First-principles data

The point defect Si_i in Ge4SeS3 (space group P-1) (alloy with an ordered atomic arrangement) was studied in r2SCAN+rVV10 with HSE06 band edges (remark: a lower state may be missing; such peaks were too low in GaN), where its vertical emission energy for radiative hole capture by the +1 state equals 0.46 eV.
The point defect Na_Zn in MgZnSe2 (space group P-4m2) (alloy with an ordered atomic arrangement) was studied in r2SCAN+rVV10 with HSE06 band edges (remark: such peaks were too low in GaN; this method missed its lab check on levels), where its emission peak energy for radiative electron capture in charge state 0 equals 1.82 eV.
The point defect Rh_Mo in α-MoTe2 was studied in r2SCAN+rVV10 with HSE06 band edges (remark: such peaks were too low in GaN), where its emission peak energy for radiative electron capture in charge state +1 equals 0.61 eV.
The point defect Ir_Ba in tetragonal BaTiO3 (space group P4mm) was studied in r2SCAN with HSE06 band edges (remark: the perfect host is probably unstable at 0 K; a charge may not be stable; such peaks were too low in GaN), where its emission peak energy for radiative electron capture in charge state +2 equals 1.16 eV.
Within r2SCAN+rVV10 with HSE06 band edges, the point defect Ti_Bi in BiSbTe3 (space group P2/m) (alloy with an ordered atomic arrangement) (remark: an unsure finite-size correction; such peaks were too low in GaN; this method missed its lab check on levels) is found to have a vertical emission energy for radiative hole capture by the 0 state of 0.22 eV.
Within r2SCAN with HSE06 band edges, the point defect Ga_Sr in orthorhombic SrBi2Ta2O9 (space group Cmc2_1) (remark: such peaks were too low in GaN; this method missed its lab check on levels) is found to have a vertical emission energy for radiative hole capture by the -1 state of 1.15 eV.
Within r2SCAN with HSE06 band edges + a polaron self-interaction correction, the point defect Be_Zr in HfZrO4 (space group P2_1) (alloy with an ordered atomic arrangement) (remark: a charge may not be stable; such peaks were too low in GaN) is found to have an emission peak energy for radiative electron capture in charge state -1 of 3.35 eV.
The point defect Zn_i in InAl3As4 (space group P-43m) (alloy with an ordered atomic arrangement) was studied in r2SCAN with HSE06 band edges (remark: a lower state may be missing; such peaks were too low in GaN), where its vertical emission energy for radiative hole capture by the 0 state equals 0.99 eV.
Within r2SCAN with HSE06 band edges, the point defect As_i in antiferroelectric PbZrO3 (remark: a lower state may be missing; an unsure finite-size correction; such peaks were too low in GaN) is found to have an emission peak energy for radiative electron capture in charge state +5 of 1.16 eV.
Within r2SCAN with HSE06 band edges, the point defect In_La in rhombohedral LaAlO3 (space group R-3c) (remark: such peaks were too low in GaN) is found to have a vertical emission energy for radiative hole capture by the -2 state of 2.63 eV.
The point defect Sb_In in InAlP2 (space group P-4m2) was studied in r2SCAN with HSE06 band edges (remark: such peaks were too low in GaN), where its vertical emission energy for radiative hole capture by the 0 state equals 1.11 eV.